Formula, Symmetry, Theory, Result
O4PSb, P21/m, r2SCAN+rVV10, elastic constant C11 76.5 GPa; elastic constant C12 29.0 GPa; elastic constant C13 13.9 GPa; elastic constant C22 214 GPa; elastic constant C23 14.6 GPa; elastic constant C33 65.2 GPa
BaAg4Br6 (barium silver bromide), I-42m, r2SCAN+rVV10, formation energy -0.95 eV per atom
Rb3KCu2F9 (rubidium potassium copper fluoride), P-3m1, r2SCAN, in-plane (ab) electron effective mass 29 m_0
Mg4CuAu5 intermetallic, P4/mmm, r2SCAN, "mean ε2 over 800–2500 nm (interband only, no Drude term) 34"
Na2UTi2Te6 (sodium uranium titanium telluride), C2/m, r2SCAN+rVV10, DOS(EF) (with SOC) 0.26 per eV per atom
Sr3Ni3Si7, Amm2, r2SCAN, imaginary part of the dielectric constant due to interband transitions at 3 eV 14; imaginary part of the dielectric constant due to interband transitions at 5 eV 8.3
CuVF6 (copper vanadium fluoride), I4/mmm, r2SCAN, effective density of states in the valence band at room temperature 5e+20 cm^-3; energy separation to the next valence band of the same spin 0.78 eV; ΔE to VB top of opposite spin 1.70 eV
HgC4N2H4Cl2, Imma, r2SCAN+rVV10 shifted to the HSE06 gap, refractive index at 589 nm for light polarized along a 2.06; real part of the refractive index for E ∥ b at 589 nm 1.78; refractive index along the c axis at 589 nm 1.98
Th2Au3Ga intermetallic, Pmm2, r2SCAN, V/N 22.7 Å³ per atom
Ca6PdAg, I4/mmm, r2SCAN, imaginary part of the dielectric constant due to interband transitions at 0.5 eV 62; imaginary part of the dielectric constant due to interband transitions at 0.75 eV 38; imaginary part of the dielectric constant due to interband transitions at 1 eV 21; imaginary part of the dielectric constant due to interband transitions at 1.25 eV 12; imaginary part of the dielectric constant due to interband transitions at 1.5 eV 11; imaginary part of the dielectric constant due to interband transitions at 2 eV 4.6
Sr5GeSb2, Pnma, r2SCAN+rVV10, density-of-states mass of conduction electrons 0.65 m_0; Nc at room temperature 1.3e+19 cm^-3; energy distance from the lowest conduction band to the next 0.00 eV; hole mass 1.7 m_0; hole density-of-states effective mass 2.6 m_0; effective density of states in the valence band at room temperature 1.1e+20 cm^-3
B3CsF2H2O5, P21/c, r2SCAN, b-axis hole effective mass 3.4 m_0; hole effective mass along c 32 m_0